hybrid DFT (HSE06) gives the (110) surface of SnPb₃Se₄ (space group P4/mmm, No. 123) (15.1 Å film) (remark: doubtful) a surface energy of 0.11 J/m2.
rev-vdW-DF2 gives the (10-10) surface of Sn₂In₃PtY₃ (space group P-62m, No. 189) (19.5 Å film) a work function of 3.60 eV.